## Zr6GaBi (space group Pm-3, cubic), substitutional Hf impurity at the Zr site, 1 out of 24
DFT (r2SCAN) results
density of states within about 0.4 eV of the Fermi level: 1.141 states/eV per atom

## BaAgSi (space group Immm), (100) surface, 6.7 Å film
BLYP results
density of states within about 0.2 eV of the Fermi level: 0.648 states/eV per atom

## Fe4Co5Ni7 (space group P2/m, monoclinic), neutral Fe-on-Ni antisite (site 4 of 4), supercell size: 32 atoms
HISS results
density of states within about 0.4 eV of the Fermi level: 0.231 states/eV per atom
spin polarisation near the Fermi level: -14.82 %
net spin moment of the cell: 57.3 μB
largest spin moment on one atom: 3.398 μB

## LaPd6Cu6 (space group C2/m), neutral N interstitial, 26-atom cell, from the pure elements
N12 results
remark: doubtful: it includes the strain energy of another functional's geometry
formation energy: 1.63 eV

## (110)-oriented CaMg4La5 surface (space group P4/mmm, tetragonal), 11.1 Å thin film
HISS results
work function: 3.03 eV

## (001)-oriented CaNi4Si6 surface (space group I-42m, tetragonal), 12.6 Å thin film
PBEsol+DMFT results
largest lasting moment of a d shell in the paramagnet: 0.037 μB
largest instantaneous moment of a d shell: 0.963 μB
mass enhancement of the quasiparticles: 1.069

## ordered PbSnSe0.5Te0.75S0.75 (space group Pm, monoclinic)
vdW-DF3-opt2 results
remark: doubtful: it includes the strain energy of another functional's geometry
energy of mixing from Pb2Sn2SeTe3 and Pb2Sn2SeS3 in the R3m structure: 41.73 meV/atom

## BaSrPdAg (space group F-43m, cubic)
hybrid DFT (HSE06) results
density of states within about 0.4 eV of the Fermi level: 0.471 states/eV per atom

## (11-20)-oriented NaBC surface (space group P6_3/mmc, hexagonal), 4.2 Å thin film
hybrid DFT (HSE06) results
surface energy: 1.77 J/m2

## Sn3Ge2 (space group Cm)
DFT (PBEsol) results
density of states within about 0.4 eV of the Fermi level: 0.119 states/eV per atom

## PtPd2Te6 (space group R-3, rhombohedral)
PET-MAD-S 1.6 (machine-learned potential) results
formation energy: -0.38 eV/atom

## ScSb3Se4Te2 (space group Pm, monoclinic)
DFT (LDA) results
remark: doubtful
mean electron effective mass: 0.16 m_e

## BaCoSe2O8 (space group R-3)
optPBE-vdW results
largest spin moment on one atom: 2.605 μB

## Fe8CoRhPt2 (space group C2/m, monoclinic)
mBEEF results
remark: doubtful: it includes the strain energy of another functional's geometry
formation energy: -0.24 eV/atom

## 4H-tin(IV) sulfide, substitutional Se impurity at the Sn site, 12.5% Se substitution
HSE06+D3 results
lattice constant a: 3.633 Å
mean distance from the doped site to its 6 nearest neighbours: 2.522 Å
change in volume per atom: -0.898 %

## ScHf2Cu9 (space group C2/m)
DFT (r2SCAN) results
density of states within about 0.4 eV of the Fermi level: 0.748 states/eV per atom

## CdInAsS (space group R3m, rhombohedral)
EV93 results
remark: doubtful
mean electronic relative permittivity: 8.396
long-wavelength refractive index (mean over directions): 2.898

## (10-10)-oriented LiYbCu2P2 surface (space group P-3m1, trigonal), 6.8 Å thin film
DFT (PBEsol) results
density of states within about 0.2 eV of the Fermi level: 0.962 states/eV per atom

## MgNbPt2 (space group P4/mmm, tetragonal)
DFT (PBEsol) results
bulk modulus: 177 GPa

## L12 NbRh3
PBEsol+DMFT results
largest lasting moment of a d shell in the paramagnet: 0.063 μB
largest instantaneous moment of a d shell: 1.705 μB

## Ti2AlN MAX phase
MACE-MPA-0 (machine-learned potential) results
formation energy: -1.20 eV/atom

## (100)-oriented V9Ir surface (space group C2/m, monoclinic), 18.0 Å thin film
DFT (PBEsol) results
density of states within about 0.2 eV of the Fermi level: 1.286 states/eV per atom

## (100)-oriented BaScSn surface (space group P4/nmm, tetragonal), 7.4 Å thin film
hybrid DFT (HSE06) results
calculated band gap: 0.00 eV

## (010)-oriented ordered AlP0.8Sb0.2 surface (space group Cm, monoclinic), 4.0 Å thin film
DFT (r2SCAN) results
calculated smallest direct gap: 2.471 eV